DFT (PBEsol) predicts that orthorhombic Ti<sub>3</sub>NbN<sub>2</sub> in Imma has a cell volume per atom of 12.4 Å³/atom.
DFT (PBEsol) predicts that SrAuO2 in C2/m (-1% uniaxial strain along [010]) has a cell volume per atom of 15.5 Å³/atom.
hybrid DFT (HSE06) predicts that trigonal Mn<sub>6</sub>CO<sub>2</sub> in P-31m (10 GPa) has a theoretical band gap of 0.00 eV.
BEEF-vdW predicts that monoclinic ordered Sc<sub>4</sub>CNSe<sub>1.5</sub>S<sub>0.5</sub> in C2/m has a formation enthalpy of -1.49 eV atom⁻¹.
EAM (force field) gives Co2Ni2CuAl5 in P2/m a lowest zone-center optical phonon frequency (negative if imaginary) of 71.22 cm-1.
DFT (r2SCAN) gives monoclinic ordered In<sub>0.25</sub>Al<sub>0.5</sub>Ga<sub>0.25</sub>Sb<sub>0.75</sub>As<sub>0.25</sub> in Pm a formation enthalpy of -0.26 eV atom⁻¹.
DFT (PBEsol) predicts that tetragonal SnZnSe<sub>2</sub> in I-42d has an orientationally averaged effective hole mass (harmonic average) of 0.874 m₀.
PET-OMat-S (machine-learned potential) gives monoclinic Ag<sub>2</sub>ZnGeSe<sub>2</sub>Te<sub>2</sub> in C2 a Hill shear modulus of 14.88 GPa, a modulus of elasticity (Hill average) of 40.01 GPa, a Poisson's ratio (Voigt–Reuss–Hill average) of 0.344, a polycrystalline P-wave velocity of 3.353 km s⁻¹, a polycrystalline shear wave velocity of 1.633 km s⁻¹ and a Θ<sub>D</sub> (elastic) of 178.8 K.
optB88-vdW+U predicts that tetragonal UNI in P4/nmm has a largest on-site spin moment of 2.001 Bohr magnetons.
rVV10 gives monoclinic ordered WTe<sub>1.75</sub>S<sub>0.25</sub> in Pm ((001) in-plane biaxial strain of +1.5%) an electronic density of states near the Fermi level (within about 0.4 eV) of 0.323 states/eV per atom, an E<sub>strained</sub> − E<sub>unstrained</sub> of 5.601 meV per atom and a mean biaxial stress (tension positive) of 2.160 GPa.
hybrid DFT (HSE06) gives FePt2Ni6 in C2/m a theoretical band gap of 0.00 eV.
HSE06+D3(BJ) gives C22H12Te4 in P-1 a theoretical band gap of 1.48 eV.